In the lab, CdGa2S4 (I-4) shows a band gap of 3.44 eV (single crystal, photoelectric measurements). HSE06@PBE gives defect chalcopyrite cadmium thiogallate [No. 82] a computed band gap of 3.0 eV.
PBE+rVV10L gives ZrVSi₂ [No. 26] a density of states within about 0.2 eV of the Fermi level of 0.641 states/eV per atom.